Simulation summary

compound & system & method & remark & result \\
\hline
MgO & phosphorus at an interstitial site ($\mathrm{P_{i}}$) & r2SCAN & the spin is unsure; a lower state may be missing; this charge state isn't settled & local magnetic moment on the P atom in charge state 0, within its PAW sphere 0.30 μ_B \\
AlMe3 adsorbed on hydroxylated α-Al2O3(0001), with 5.1 terminal OH and 5.1 bridging OH per nm² & molecularly adsorbed at 0.73 per nm² & RPBE-D3//r2SCAN+rVV10 & not checked against measurements & adsorption energy relative to half a TMA dimer in the gas phase -0.78 eV \\
electron-impact ion-pair formation from gas-phase CrOBr$_3$ giving CrOBr$_2$⁺ and Br⁻ & - & PBE0-D3(BJ)//ωB97X-D3(BJ) & not checked against measurements & thermodynamic threshold energy at 0 K 8.49 eV \\
Ga$_2$O$_3$ in the amorphous phase & O vacancy holding one H (charge 0; as H on metal; the missing O was bonded to 3 Ga; nearest metals Ga at 1.8 Å, Ga at 2.0 Å, Ga at 2.1 Å, Ga at 3.2 Å and Ga at 3.4 Å) & HSE06 & not checked against measurements; a learned potential made the glass & energy relative to the average of the states with one more and one fewer electron (positive means this form is never stable) 0.69 eV \\